LDA on r²SCAN+rVV10 geometries gives a short-circuited Rh(110)/ZrO2(001)/Rh(110) capacitor with a monoclinic (P21/c) film (single-domain abrupt model, 8 cation planes, clamped to the polar phase's lattice, twofold axis a along the polar phase's long axis, fcc Rh strained to the film) (remark: not checked against measurements) a relative energy E_rel (reference: same electrode/film/electrode stack with a polar film) of -30 meV per formula unit and a two-interface and field contribution to the energy versus the polar capacitor of 0.07 J/m2.